DFT results

orthorhombic GaInN$_{2}$ (Amm2); r²SCAN; lattice constant a 3.340 Å; lattice constant b 13.47 Å; lattice constant c 9.484 Å
Cd5HgS4Te2 (P1), Se substituting for S (site 3 of 4), 1 in 16; r²SCAN; lattice constant a 4.331 Å; lattice constant b 7.509 Å; lattice constant c 11.43 Å; mean distance from the doped site to its 4 nearest neighbours 2.670 Å; change in volume per atom 0.548 %